Simulation summary

A Ru atom (bonded to 7 C, and to 2 Al and Ru of the surface) of intact adsorbed (2,4-dimethylpentadienyl)(ethylcyclopentadienyl)ruthenium on clean RuAl(110) slab (adsorption density 1.00 nm⁻²) was studied in PBEsol ΔSCF on r2SCAN+rVV10 geometries (remark: not checked against measurements; partly dissociated, with a bond stretched by over 18%; less sure for a transition metal in a compound), where its core-level Ru 3d5/2 binding-energy shift (relative to Ru bonded to 10 C in gaseous Ru(EtCp)(dmpd), after adding the adsorbate-free surface's work function) equals -0.92 eV.